First-principles data

When Al(iPr-amd)(C2H5) adsorbed on Al/Cu-terminated η2-CuAl(001) (axes b < c < a) (iPr-amd: N,N'-diisopropylacetamidinate) is calculated with rev-vdW-DF2, the Al-N bond length within the adsorbate is 1.97 Å and the longest C-N bond length within the adsorbate is 1.57 Å.

We ran RPBE ΔSCF on r2SCAN+rVV10 geometries on a C atom (in C8H22N2Si; bonded to 3 H and C; C-C 1.53 Å) of reacted SiH2(NHtBu)2 (turned into C8H23N2Si (with H from the slab, on Ru)) on Ru(0001) with 1 ML of H in fcc sites (θ = 0.63 nm⁻²) (remark: not checked against measurements; other products may be lower; the hole is probably overscreened in this small cell) and found that its core-level C 1s binding-energy shift (relative to C bonded to 3 H and C in gaseous SiH2(NHtBu)2, after adding the adsorbate-free surface's work function) is -0.53 eV.

When one F atom replacing one O atom in amorphous In-Ga-Zn oxide (In:Ga:Zn atomic ratio 3:1:2) (in place of an O atom that had two Zn neighbors at 1.93 and 1.94 Å and one In neighbor at 2.05 Å) is calculated with HSE06 hybrid DFT (remark: a learned potential made the glass; not checked against measurements; one site in one model), the Fermi level, counted upwards from the conduction band minimum, at which the ion takes two electrons and parts into a neutral O vacancy and a distant ion (charge +1) is 0.72 eV.

We ran r2SCAN+rVV10 on polar orthorhombic (Pca21) Hf0.5Zr0.5O2 with Ca on 6.25% of the cation sites and compensating vacancies on 3.12% of the O sites ((001) film, εxx = εyy = 0%, single SQS cell (Hf15Zr15Ca2O62), lowest unconstrained switching pathway found, 32 f.u. switched) (remark: not checked against measurements; the path passes a structure below both polar states) and found that its switching barrier is 31.2 meV per formula unit.

When gaseous Ti(SH) (name: (sulfanyl)titanium) is calculated with G0W0@ωB97X-D3(BJ)//ωB97X-D3(BJ) (remark: not checked against measurements), the binding energy of occupied level 7 (counted from the highest, with levels of like energy grouped) is 13.0 eV and the binding energy of occupied level 8 (counted from the highest, with levels of like energy grouped) is 20.9 eV.

When SiH3Cl adsorbed on Si-terminated Mo3Si(110) precovered with 7.4 Br per nm² (1.35 nm² cell) is calculated with optB88-vdW//rev-vdW-DF2 (remark: a rough estimate, and no saddle), the energy to press the molecule through the layer, relative to the gas is 0.72 eV.

When the reaction CH* → C* + H* on Ir(100) is calculated with rev-vdW-DF2 (remark: not checked against measurements), the reaction energy (each species adsorbed separately) is 0.09 eV.

When the loss of one H atom from adsorbed CH2CCH to the Hf/N-terminated HfN(100) surface, leaving CHCCH* and H* is calculated with RPBE//rev-vdW-DF2 (remark: not checked against measurements), the reaction energy (each species adsorbed separately) is 0.13 eV.

We ran r2SCAN meta-GGA on interstitial O near the interface of amorphous Al2O3 on β-Ga2O3(-201) (4.2 Å into the β-Ga2O3 from interface 1, bonded to 2 O at charge +2, bonded to 3 Ga at charge -2) (remark: one site in one model; a metastable level in HSE06; not converged with the cell's size; the same calculation in HSE06 missed its lab check) and found that its transition level above valence band of β-Ga2O3 (-1/-2) is 1.97 eV.

We ran PBEsol on rescaled r2SCAN geometries on the Mn-O pair (Mn on Al's site and interstitial O) in cubic Al (space group #225) (108-site supercell, pair separation 4.35 Å, 1 common host neighbor, O coordinated by 4 Al) (remark: not checked against measurements; may not be converged with the k-mesh) and found that its binding energy (positive if they attract) is 0.037 eV.

We ran r2SCAN + transition-state theory on interstitial H in amorphous In2O3 (180-atom sample no. 3) (remark: a learned potential made the glass; the activation energy is too high, to judge by measurements) and found that its activation energy of the defect's diffusivity (charge +1, 100 to 400 °C) is 1.16 eV and its log10 of the diffusivity's Arrhenius prefactor in cm²/s (charge +1, 100 to 400 °C) is -2.4.

When a Zn atom (bonded to 4 O; 3.15 Å from the defect) at interstitial H (charge -1; as H on metal; nearest metals Zn at 1.6 Å, Zn at 1.7 Å, Zn at 2.9 Å, Zn at 3.1 Å and Ga at 3.2 Å) in amorphous Ga-Zn oxide (Ga:Zn = 1:2) is calculated with LAK on r2SCAN geometries (remark: such values missed their lab check; a learned potential made the glass; usually not the lowest form at this charge; the sign means little, as η is near 1), the quadrupole coupling C_Q of ⁶⁷Zn is 15.9 MHz.

When an O atom (bonded to 3 Hf at 2.07 to 2.19 Å; 4.1 Å from the defect's centre; 3.0 Å into the amorphous HfO2 from the interface) at an O vacancy (charge +2; 1.5 Å into the amorphous HfO2 from the interface) in a stack of a-HfO2/1L-WSe2 heterostructure is calculated with HSE06 ΔSCF on HSE06+D3(BJ) geometries (remark: atoms' shifts narrowly missed their lab check; one small model of the interface; includes a wider rearrangement of the stack), the core-level O 1s binding-energy shift (relative to the mean line inside the amorphous HfO2 without the defect) is 0.15 eV.

We ran rev-vdW-DF2 on H(ads) on NbSi2(10-12) (Si termination, C precoverage 5.9 nm⁻²) (surface cell area 1.53 nm²) (remark: the surface itself rearranges; the layer rearranges into a lower form than its reference; the layer has a lower arrangement that the search missed; the search may have missed a lower arrangement of the layer; the layer is metastable) and found that its shortest bond from adsorbate H to surface Si is 1.69 Å and its shortest bond from adsorbate H to surface Nb is 1.93 Å.

When interstitial hydrogen (H_{i}) diffusion in hexagonal C2SiTi3 (space group #194) is calculated with r2SCAN meta-GGA (remark: not checked against measurements), the migration barrier for diffusion in three dimensions (without zero-point energy) is 1.27 eV and the migration barrier for diffusion in three dimensions (with zero-point energy) is 1.43 eV.

We ran r2SCAN meta-GGA on an O atom (bonded to 2 In and 2 Zn; 3.14 Å from the defect) at an O vacancy (charge 0; the missing O was bonded to 2 In and 2 Zn; nearest metals Zn at 1.6 Å, Zn at 1.7 Å, In at 2.0 Å, In at 2.3 Å and Ga at 3.3 Å) in amorphous In-Ga-Zn-O (In:Ga:Zn = 5:1:3) (remark: such values missed their lab check; a learned potential made the glass; the structure isn't a minimum in HSE06) and found that its quadrupole coupling C_Q of ¹⁷O is 2.30 MHz and its field-gradient asymmetry η is 0.26.

When a Ta atom (bonded to 5 N at 2.06 to 2.32 Å and 1 F at 2.21 Å; bonded to the added F; in the electrode's outer plane) at F on O's site (2.1 Å into the amorphous Al2O3 from the electrode's outer plane) in a stack of sandwich of non-crystalline Al2O3 between TaN(001) slabs (oxygen content raised by 4.8 atoms per nm²) is calculated with LAK ΔSCF on r2SCAN geometries (remark: atoms' shifts narrowly missed their lab check; one small model of the interface; the stack has a lower, rebuilt form), the difference of the Ta 4f binding energy from that of gaseous TaF5 (the solid's counted from the Fermi level, and the gas's from the vacuum level) is -11.19 eV and the core-level Ta 4f binding-energy shift (relative to the mean line inside the electrode without the defect) is 0.45 eV.

We ran one-shot HSE06 on r2SCAN+rVV10 orbitals and geometries on a slab model of the monoclinic ZrO2 (-111) surface (P21/c, free-standing, 6 cation layers) (clean, co-doped with 1 La_Zr + 1 F_O per 44 Å² cell in the outermost cation layer) (remark: the same calculation in r2SCAN+rVV10 missed its lab check) and found that its segregation energy from the film's middle (negative if favorable) is -2.465 eV per La.

When the recoil ejection of MgF from the surface of MgO(100) after 2.8 per nm² O-to-2 F replacements on the bare surface (kick along the outward normal to the group MgF as a whole with ligands that it shared with its neighbours, which has 3 Mg-F and 1 F-Mg bonds to the surface and whose Mg is outermost, 1.41 nm² cell at 0 K, one trajectory after a recoil of 15.66 eV) is calculated with r2SCAN molecular dynamics, the kinetic energy of the MgF along the normal (at 6.51 fs) is 14.79 eV, the kinetic energy of the MgF along the normal (at 13.23 fs) is 12.92 eV, the kinetic energy of the MgF along the normal (at 20.01 fs) is 10.86 eV, the kinetic energy of the MgF along the normal (at 26.69 fs) is 9.09 eV, the kinetic energy of the MgF along the normal (at 35.38 fs) is 7.24 eV and the kinetic energy of the MgF along the normal (at 44.93 fs) is 5.64 eV.

We ran r2SCAN on HSE06 geometries on the point defect Cr_{Zr} in monoclinic O2Zr (charge -2, spin 2, about C1 symmetry, nucleus: O with 2 Zr at 1.96 to 1.97 Å, 2.66 Å from the atom with the most spin) and found that its quadrupole coupling eQVzz/h of ¹⁷O is 0.97 MHz and its net spin on the atom (in its Voronoi cell) is 0.024 electrons.

We ran r2SCAN on r2SCAN+rVV10 geometries on an O atom (in C6H17N2OZr; bonded to H and Zr, and to La of the surface; accepting an H bond from O) of the adsorbed product of the step O-Zr(NEtMe)3* + H2O → O-Zr(NEtMe)2(OH)* + HNEtMe (earlier: Zr(NEtMe)4 binds at O-H and loses NEtMe as HNEtMe) on hydroxylated hexagonal La2O3(0001), with 10.0 OH per nm² (coverage 0.83 per nm²) (remark: one of several forms of this termination; the surface is metastable, as it has a lower form; the product may have lower forms) and found that its Bader charge of O (ground state) is -1.33 e.

When the reaction Zr(OH)* + F* + H2O(g) → Zr(OH)2* + HF(g) at a top Zr atom (originally bonded to 6 F) on ZrF4(100) in the β phase (1.54 nm² surface cell) is calculated with RPBE//r2SCAN+rVV10 (remark: not checked against measurements), the reaction energy of the ligand's uptake is 0.40 eV.

We ran HSE06 hybrid DFT on the point defect Zr_{In} in cubic ordered In0.25Al0.75As (space group #215) (ordered alloy, elemental reference states for all atomic chemical potentials) (remark: a hybrid suits this metal reservoir poorly; not checked against measurements) and found that its formation energy with Fermi level in mid gap is 0.30 eV, its most stable charge with Fermi level in mid gap is 1 e, its formation energy with Fermi level at valence band top (charge +1) is -0.77 eV and its formation energy with Fermi level at valence band top (charge 0) is 0.62 eV.

We ran r2SCAN+rVV10 on rev-vdW-DF2 geometries on an ordered monolayer of the carboxylic acid C13H23F3O2 (R-COOH → RCOO* + ½ H2, R = 12,12,12-trifluorododecyl) on bare Ta(110) (remark: not checked against measurements; a small difference, which magnifies errors; at one density or more, a carboxylate has bent over, and binds through its carbon too) and found that its reaction energy per added molecule (on going from 3.26 to 3.72 per nm², negative if favourable) is -3.3 eV and its reaction energy per added molecule (on going from 3.72 to 4.35 per nm², negative if favourable) is -3.7 eV.

We ran PBEsol on r2SCAN geometries on beryllium diffusing by the vacancy mechanism in hexagonal NNb (space group #187) (N-substitutional, in a pair with V_N, rich limits at Δμi = 0 or zero vacancy formation energy, whichever is reached first, without other compounds) (remark: the same calculation in r2SCAN missed its lab check; diffusion in real samples may be far faster) and found that its activation energy of diffusion with equilibrium vacancies (Nb-rich) is 4.59 eV and its activation energy of diffusion with equilibrium vacancies (N-rich) is 7.25 eV.

We ran RPBE on a single aluminum adatom on platinum (111) subjected to 1.5% in-plane biaxial compression (remark: the same calculation in r2SCAN+rVV10 missed its lab check on metal adatoms) and found that its adsorption energy from the free atom (negative if bound) is -4.363 eV.

We ran optB88-vdW//rev-vdW-DF2 on Al(CH3)3 adsorbed on Al-terminated γ-TiAl(110) precovered with 6.6 I per nm² (1.37 nm² cell) (remark: may include a further rebuilding of the surface; a rough estimate, and no saddle) and found that its energy to press the molecule through the layer, relative to the gas is 2.00 eV.

We ran RPBE//rev-vdW-DF2 on SiH2Cl2* dissociation into SiHCl2* and H* on the Si-terminated (112) surface of tetragonal WSi2 with 14.5 preadsorbed F atoms per nm² (surface cell area 1.24 nm²) (remark: the layer has a lower arrangement that the search missed; the surface itself rearranges; counts from the reactant's rearranged layer; may include a further rebuilding of the surface) and found that its energy of the transition state relative to the gas-phase reactant is 2.24 eV and its energy of the transition state less that on the clean surface, both relative to the gas is 1.75 eV.

We ran r2SCAN ΔSCF on r2SCAN+rVV10 geometries on a surface N atom (bonded to 2 Si, and to Ta of the adsorbate; level with the adsorbate-free surface's top heavy atom) beside intact adsorbed Ta(NMe2)5 on bare β-Si3N4(0001) (coverage 0.67 per nm²) (remark: its lab check passed, but had no case like this; the surface is metastable, as it has a lower form; at best metastable, as a reacted form is lower) and found that its core-level N 1s binding energy (from the vacuum level of the adsorbate-free surface, calibrated to one measured line) is 402.59 eV, its core-level N 1s binding-energy shift (relative to the substrate's own line) is -0.05 eV, its initial-state part of the N 1s shift (relative to the substrate's own line) is 0.49 eV and its final-state (screening) part of the N 1s shift (relative to the substrate's own line) is -0.54 eV.

When gaseous Co(OH)2 (name: dihydroxocobalt) is calculated with G0W0@ωB97X-D3(BJ)//ωB97X-D3(BJ) (remark: not checked against measurements), the binding energy of occupied level 7 (counted from the highest, with levels of like energy grouped) is 11.8 eV, the binding energy of occupied level 8 (counted from the highest, with levels of like energy grouped) is 11.9 eV, the binding energy of occupied level 9 (counted from the highest, with levels of like energy grouped) is 12.4 eV, the binding energy of occupied level 10 (counted from the highest, with levels of like energy grouped) is 13.5 eV, the binding energy of occupied level 11 (counted from the highest, with levels of like energy grouped) is 14.5 eV and the binding energy of occupied level 12 (counted from the highest, with levels of like energy grouped) is 14.9 eV.

When the reaction Si-O + HBr → Si-Br + H-O of one molecule with one Si-O bond in borophosphosilicate glass (BPSG) with 3 B and 2 P atoms per 14 Si atoms (Si28B6P4O75 cell) (lowest of all such bonds tested) is calculated with r2SCAN+rVV10 (remark: this method missed its lab check on reaction energies; the glass is a bond-switching model), the reaction energy (from the free gas and the empty glass, negative if favourable) is -0.19 eV.

When an O atom (bonded to 3 Zn; to 1 Ga and 2 Zn without the defect; 3.58 Å from the defect) at an O vacancy (charge +2; the missing O was bonded to 2 Ga and 1 Zn; nearest metals Zn at 1.6 Å, Ga at 2.2 Å, Ga at 2.6 Å, Zn at 3.2 Å and Ga at 3.3 Å) in amorphous Ga-Zn oxide (Ga:Zn = 1:1) is calculated with LAK on r2SCAN geometries (remark: such values missed their lab check; a learned potential made the glass; includes a lasting rearrangement of the glass), the quadrupole coupling C_Q of ¹⁷O is 4.65 MHz.